First-principles data

Crystal, Space group, System, Functional, Remark, Result
orthorhombic Bi₄TeSO₁₂, C222, -, DFT-HSE06, -, computed VBM–CBM gap 3.30 eV
monoclinic Ag₂Sc₂S₃Se, C2, ε_biax = -2% in the (001) plane, DFT-PBEsol, -, cell volume per atom 23.8 Å³/atom
cubic LiScPtSn, F4̄3m, ε_biax = +2% in the (001) plane, MVS, -, computed VBM–CBM gap 0.89 eV
rhombohedral Cu₂SnBr₆, R3̄, at 4 GPa, DD-RSH-CAM, -, computed VBM–CBM gap 2.67 eV
AuCoP, F-43m, -, SCAN+rVV10, -, E_f -0.03 eV atom⁻¹
tetragonal CoNiSi₂, P4mm, in the unit cell of PtNiSi₂, rMS-RPBEl, -, average DOS within approximately ±0.2 eV of the Fermi level 0.545 states/eV per atom; avg. Fermi velocity vF 2.301 10⁵ m/s; spin polarisation in the vicinity of the Fermi level -59.86 %; largest atomic spin magnetic moment 0.859 μB
orthorhombic GaBNP, Pmc2₁, "-3.6% strain along [100], no Poisson relaxation", DFT-PBEsol, doubtful: the gap is so narrow that the bands may be crossed or inverted, computed VBM–CBM gap 0.11 eV
tetragonal AgZnPO₄, I4̄, -, PBEsol+U, -, bulk modulus 81 GPa
hexagonal Nb₄InC₂O, P6̄m2, -, DFT-PBEsol, -, min. optical phonon freq. at Γ (imag. as negative) 62.38 cm-1; basal-plane ρe-ph at 300 K 26.32 μΩ-cm; c-axis resistivity due to electron-phonon scattering at 300 K 148.9 μΩ-cm; electron-phonon coupling parameter 0.678; electron mean free path (EMFP) at 300 K 3.815 nm
monoclinic Cs₂CaCd₂S₄, C2/m, -, B1WC, -, computed VBM–CBM gap 2.94 eV
Rb2InBiI6, R3, at 4 GPa, PET-OMAD-S (machine-learned potential), without LO-TO splitting, highest phonon wavenumber at q = 0 (without LO–TO splitting) 135 cm-1
tetragonal CdGe₄Te₅, I4/mmm, -, DFT-PBEsol, -, cell volume per atom 25.9 Å³/atom
monoclinic In₂PAs, C2/m, -, DFT-PBEsol, -, bulk modulus 55 GPa
BaIrSnO6, P312, on the lattice of BaIrGeO6, PBEsol+SOC, -, average DOS within approximately ±0.2 eV of the Fermi level 0.442 states/eV per atom; largest atomic spin magnetic moment 0.905 μB; maximum absolute local orbital moment 0.156 μB
cubic NiCuAl₂, Fm3̄m, -, DFT-PBEsol, -, E_f -0.46 eV atom⁻¹
monoclinic ScHfZr₃, Cm, -, r²SCAN+rVV10+SOC, -, computed VBM–CBM gap 0.00 eV
rhombohedral In₅Ga₂P₅As₂, R3m, at 2 GPa, mTASK, -, computed VBM–CBM gap 1.22 eV
monoclinic Nb₂ZnCl₆, C2/m, in the unit cell of Nb₂CdCl₆, PBEsol+DMFT, -, largest lasting magnetic moment of any d shell in the paramagnetic regime 0.260 μB; maximum instantaneous local moment of a d shell 1.606 μB; effective mass enhancement 1.384
Ir4Cu, I4/m, -, DFT-HSE06, -, bulk modulus 339 GPa
monoclinic Sr₄ZnCdP₂As₂, Pm, -, DFT-r2SCAN, -, min. optical phonon freq. at Γ (imag. as negative) 49.64 cm-1
tetragonal Y₂CuSn, P4/mmm, -, DFT-PBEsol, -, bulk modulus 72 GPa
tetragonal Ta₂W₂Nb, I4mm, -, PET-OMAD-S (machine-learned potential), -, E_f -0.06 eV atom⁻¹
Ba2InO3Cl, P4/nmm, -, r²SCAN+rVV10, -, cell volume per atom 19.0 Å³/atom
tetragonal Nd₂BiO₂, I4/mmm, -, DFT-PBEsol, -, average DOS within approximately ±0.2 eV of the Fermi level 2.259 states/eV per atom; spin polarisation in the vicinity of the Fermi level 93.58 %; largest atomic spin magnetic moment 2.912 μB